First-principles data

r2SCAN+rVV10 run on CF4/a-SiO2 with 4.1 surface Si-CH3 groups per nm², non-dissociative adsorption, θ = 0.69 nm⁻² (remark: one small patch, and a learned potential made the glass) finished: closest-contact distance between adsorbate F and surface H atoms not bonded to each other = 2.55 Å, largest change in C-F bond length on adsorption = -0.006 Å
r2SCAN+rVV10 run on CHF3/a-Si3N4 (4.3 NH2 nm⁻², 4.3 NH nm⁻²), non-dissociative adsorption, θ = 0.86 nm⁻² (remark: one small patch, and a learned potential made the glass; the surface is metastable, as it has a lower form) finished: closest-contact distance between adsorbate F and surface H atoms not bonded to each other = 2.21 Å, largest change in C-F bond length on adsorption = 0.019 Å, largest change in C-H bond length on adsorption = -0.005 Å
r2SCAN+rVV10 run on NF3 adsorbed on H-terminated 4H-SiC(0001), with one H on each top Si atom, non-dissociative adsorption, θ = 1.02 nm⁻² finished: closest-contact distance between adsorbate F and surface H atoms not bonded to each other = 2.80 Å, largest change in F-N bond length on adsorption = 0.001 Å